Calculations on Si2GeSn (Pmma) (-0.8% uniaxial strain along [100]) with LDA yield a longest distance from Si to its first shell of neighbours of 2.399 Å and a mean transverse strain of 0.229 %.
Calculations on Sn2GeSi (Pmm2) (+1.5% biaxial strain in the (001) plane) with PBEsol yield a longest distance from Si to its first shell of neighbours of 2.613 Å and a strain normal to the (001) plane of -1.388 %.
Calculations on TiSi2O6 (C222) (+1% biaxial strain in the (001) plane) with PBE yield a longest distance from Si to its first shell of neighbours of 1.644 Å and a strain normal to the (001) plane of -1.262 %.
With LDA, we obtain for Si2GeO6 (C222) (+2% biaxial strain in the (001) plane) a longest distance from Si to its first shell of neighbours of 1.616 Å and a strain normal to the (001) plane of -2.588 %.
With PBE, we obtain for Co3Ni2Si10 (C2/m) (-1% uniaxial strain along [010]) a longest distance from Si to its first shell of neighbours of 2.758 Å and a mean transverse strain of 0.322 %.
Calculations on In2GeSiO7 (Cm) (+1% biaxial strain in the (001) plane) with PBEsol yield a longest distance from Si to its first shell of neighbours of 1.654 Å and a strain normal to the (001) plane of -1.025 %.
Calculations on Mg4HfSiO8 (C2/m) (at 4 GPa) with r2SCAN yield a longest distance from Si to its first shell of neighbours of 1.874 Å and a change in volume of -2.332 %.
With PBE+D3(BJ), we obtain for Hg6Si2O7 (C2/m) (+0.8% uniaxial strain along [100]) a longest distance from Si to its first shell of neighbours of 1.659 Å and a mean transverse strain of -0.355 %.
Calculations on Ni8GeSi7 (Pm) (+4.5% uniaxial strain along [100]) with PBE yield a longest distance from Si to its first shell of neighbours of 2.726 Å and a mean transverse strain of -1.758 %.
Calculations on ZrTiSi4 (Amm2) with LDA yield a longest distance from Si to its first shell of neighbours of 3.064 Å.
With PBEsol, we obtain for Sc2GeSiO7 (Cm) (-1.6% biaxial strain in the (001) plane) a longest distance from Si to its first shell of neighbours of 1.663 Å and a strain normal to the (001) plane of 1.649 %.
Calculations on GeSiN2O (Cm) (+3% uniaxial strain along [010]) with PBE yield a longest distance from Si to its first shell of neighbours of 1.758 Å and a mean transverse strain of -0.724 %.
Calculations on Si4C3Ge (Cm) (-2% uniaxial strain along [001]) with PBEsol yield a longest distance from Si to its first shell of neighbours of 1.994 Å and a mean transverse strain of 0.496 %.
Calculations on GeSiO4 (C2221) (+0.5% biaxial strain in the (010) plane) with PBEsol yield a longest distance from Si to its first shell of neighbours of 1.630 Å and a strain normal to the (010) plane of -0.125 %.
Calculations on TiGeSi (Fdd2) (+1.5% uniaxial strain along [010]) with PBEsol yield a longest distance from Si to its first shell of neighbours of 2.810 Å and a mean transverse strain of -0.237 %.
Calculations on forsterite (Mg2SiO4) (Pnma) (-1.6% uniaxial strain along [100]) with r2SCAN yield a longest distance from Si to its first shell of neighbours of 1.656 Å and a mean transverse strain of 0.338 %.
Calculations on Zn4SiGe3N8 (P1) (-1.2% uniaxial strain along [010]) with r2SCAN yield a longest distance from Si to its first shell of neighbours of 1.775 Å and a mean transverse strain of 0.296 %.
With PBE, we obtain for C54 TiSi2 (Fddd) (+3% uniaxial strain along [001]) a longest distance from Si to its first shell of neighbours of 2.795 Å and a mean transverse strain of -0.421 %.
Calculations on Mg4SnGeSi2O12 (P1) with PBEsol yield a longest distance from Si to its first shell of neighbours of 1.675 Å.
With PBE, we obtain for Lu2Ni3Si5 (Ibam) (-1% uniaxial strain along [010]) a longest distance from Si to its first shell of neighbours of 2.531 Å and a mean transverse strain of 0.335 %.
Calculations on SnSi (Pmma) (-3% biaxial strain in the (010) plane) with PBEsol yield a longest distance from Si to its first shell of neighbours of 2.561 Å and a strain normal to the (010) plane of 3.471 %.
Calculations on Ge3Si13 (Cm) (+1% uniaxial strain along [100]) with PBE yield a longest distance from Si to its first shell of neighbours of 2.439 Å and a mean transverse strain of -0.170 %.
Calculations on Sn3Si5 (C2/c) (-1.2% uniaxial strain along [100]) with PBE yield a longest distance from Si to its first shell of neighbours of 2.654 Å and a mean transverse strain of 0.256 %.
With PBEsol, we obtain for HfPtSi (Pnma) (-1.5% uniaxial strain along [001]) a longest distance from Si to its first shell of neighbours of 2.821 Å and a mean transverse strain of 0.460 %.